First-principles data

Formula; Space group; Case; Functional; Remark; Result
tetragonal SnCd2GeP4; I-4; -; DFT (PBEsol); -; calculated lowest direct bandgap 0.592 eV
MgCd2S3; I-4m2; +1% uniaxial strain along [001]; TASK; -; calculated E_gap 3.29 eV
tetragonal Ga2Ba3O6; I4/mmm; -; PET-MAD-S 1.6 (machine-learned potential); -; "elastic stiffness constant C44 49.73 GPa; Poisson's ratio (Voigt–Reuss–Hill average) 0.292; aggregate compressional wave velocity V_P 5.207 km/s; transverse elastic wave velocity in the polycrystal 2.822 km/s; Debye characteristic temperature from elastic data 376.4 K"
YPtZnAl2; I4mm; -; DFT-LDA; -; formation energy per atom -0.79 eV atom⁻¹
tetragonal ScAl2CrN; P4/mmm; -; DFT (PBEsol); -; formation energy per atom -0.13 eV atom⁻¹
rhombohedral Sn2Cd3S3Se2; R3m; external pressure of 2 GPa; r2SCAN meta-GGA; without LO-TO splitting; top zone-centre optical mode 253 1/cm
orthorhombic magnesium silicon nitride; Pna21; +1.6% biaxial strain parallel to (001), zero out-of-plane strain; DFT (PBEsol); -; "min. optical phonon freq. at Γ (imag. as negative) 215.8 1/cm; average high-frequency dielectric constant 4.472; orientationally averaged refractive index in the long-wavelength limit 2.115"
trigonal AlIn5As6; P3m1; [1-100] axis strained uniaxially by -2.25%; DFT (PBEsol); -; volume per atom 27.0 A^3/atom